Computed values

[RPBE on rescaled r2SCAN geometries] cubic Mo [Im-3m], self-supporting film (orientation (100), thickness 3.94 nm), 25 atomic layers, 300 K, current along [001] (remark: not checked against measurements): ballistic conductance normalised to width = 40.5 G₀/nm, area-specific ballistic conductance G_bal/A = 0.790 ×10¹⁵ S/m², ballistic conductance per area normalized to the bulk value = 0.634, conductivity ratio σ/σ_bulk assuming equal, constant relaxation times = 0.435
[RPBE on rescaled r2SCAN geometries] tetragonal TaAs [I41md], self-supporting film (orientation (112), thickness 1.8 nm), 16 atomic layers, unlike faces with the top one Ta-terminated, 300 K, current along [1-10] (remark: not checked against measurements; functionals differ widely on its moments): ballistic-limit G/W (chemical potential shift Δμ = -0.2 eV) = 1.90 G₀/nm, ballistic-limit G/W (chemical potential shift Δμ = -0.1 eV) = 2.38 G₀/nm, ballistic-limit G/W (chemical potential shift Δμ = +0.1 eV) = 3.16 G₀/nm, ballistic-limit G/W (chemical potential shift Δμ = +0.2 eV) = 2.98 G₀/nm